First-principles data

* Hf5BN4 in I4/m, O substituting for N, 1 in 12: DFT (PBEsol) substitution energy -1.22 eV
* Al3Ru2 in I4/mmm, Nb_Ru, substitution level 1/10: r2SCAN+SOC (remark: doubtful: it includes the strain energy of another functional's geometry) substitution energy 1.79 eV
* Nb5Si3 in P63/mcm, Re substituting for Si, 1 in 12: SevenNet-0 (machine-learned potential) substitution energy 1.59 eV
* ferroelectric NbLiO3 in R3c, Bi_Nb, substitution level 1/8: PET-OMat-S (machine-learned potential) substitution energy 6.57 eV
* Sn3TiS4Te4 in C2/m, Cl_S, substitution level 1/12: HSE06 hybrid DFT substitution energy -0.91 eV
* ZnNi4Mg in F-43m, In_Zn, substitution level 1/4: optB86b-vdW (remark: doubtful: it includes the strain energy of another functional's geometry) substitution energy -0.11 eV
* Au2Mg2Ba in I4/mmm, Li_Au, substitution level 1/10: r2SCAN+rVV10 substitution energy 1.57 eV
* Au in Im-3m, Ti_Au, substitution level 1/32: MACE-MPA-0 (machine-learned potential) substitution energy -0.91 eV